The oxygen–phosphorus complex (O_C–P_C) in 4H-carborundum (P6_3mc) (lowest-energy configuration for each charge state) was studied in DD-r2SCAN (remark: the pair may not be bound; not checked against measurements), where its relaxation volume in charge state +3 with the Fermi level at the valence band maximum equals 11.3 Å³, its charge-state +3 relaxation volume, Fermi level pinned to the conduction band edge equals 12.7 Å³, its strain derivative of the defect formation energy, dE_f/dε, for biaxial tension in the (001) plane, q = +3, E_F at the VBM equals -449 meV/%, its strain derivative of the defect formation energy for uniaxial stress along [100] (tensile strain positive), charge state +3, E_F at the VBM, minimum over defect orientations equals -198 meV/% and its max. dE_f/dε over orientations (uniaxial stress ∥ [100], tensile ε > 0, q = +3, E_F = E_VBM) equals -143 meV/%.
Interstitial H next to interstitial N in monoclinic HfO2 (P21/c) (in its lowest form at each charge) was studied in DFT-r2SCAN (remark: not checked against measurements), where its relaxation volume in charge state +2 with the Fermi level at the valence band maximum equals 4.9 Å³, its charge-state +2 relaxation volume, Fermi level pinned to the conduction band edge equals 6.6 Å³, its strain derivative of the defect formation energy, dE_f/dε, for biaxial tension in the (001) plane, q = +2, E_F at the VBM equals -120 meV/% and its strain derivative of the defect formation energy under uniaxial tension along [100], charge state +2, Fermi level at the VBM equals -1 meV/%.
Ta on Si's site in diamond cubic Si (Fd-3m) (in its lowest form at each charge) was studied in DFT-HSE06, where its relaxation volume ΔV_rel of the 0 charge state equals 10.4 Å³, its (dE_f/dε_∥)_min over orientations, (001) biaxial strain, tension positive, q = 0 equals -99 meV/%, its max. slope of formation energy vs. (001) biaxial tensile strain across orientational variants of the defect, charge 0 equals -42 meV/%, its minimum ∂E_form/∂ε over orientations, uniaxial tension along [110] with lateral relaxation, charge state 0 equals -46 meV/% and its dE_f/dε for uniaxial stress ∥ [110] (ε > 0 in tension, q = 0, max. over orientations) equals -19 meV/%.
Within DD-r2SCAN, a rhenium dopant on a gallium site (Re_Ga) in beta-gallia (lowest-energy configuration for each charge state) (remark: not checked against measurements) is found to have a relaxation volume in charge state +3 with the Fermi level at the valence band maximum of 5.7 Å³ and a charge-state +3 relaxation volume, Fermi level pinned to the conduction band edge of 27.3 Å³.
Within DFT-HSE06, interstitial Li in wurtzite AlN (P63mc) (in the lowest form on its migration path) (remark: not checked against measurements) is found to have a relaxation volume in charge state +1 with the Fermi level at the valence band maximum of 4.0 Å³ and a charge-state +1 relaxation volume, Fermi level pinned to the conduction band edge of 11.0 Å³.
Within DFT-HSE06, interstitial Ga in MgO (Fm-3m) (in the lowest form on its migration path) (remark: a rival form or path lies close; not checked against measurements) is found to have a relaxation volume in charge state +1 with the Fermi level at the valence band maximum of 29.5 Å³ and a charge-state +1 relaxation volume, Fermi level pinned to the conduction band edge of 39.8 Å³.
Within DFT-r2SCAN, antimony on a lattice site (Sb_Nb) in columbium (Im-3m) is found to have a defect relaxation volume (216-site supercell) of 2.6 Å³, a shortest defect–Nb distance of 2.93 angstrom and a Bader net charge of the antimony atom forming the defect of -1.09 e.
The nitrogen–vacancy complex (N_O–V_O) in α-quartz silicon(IV) oxide (P3_221) (at the lowest point of the migration energy curve) was studied in DFT-r2SCAN (remark: a rival form or path lies close; not checked against measurements), where its relaxation volume in charge state -1 with the Fermi level at the valence band maximum equals -1.8 Å³ and its charge-state -1 relaxation volume, Fermi level pinned to the conduction band edge equals -16.7 Å³.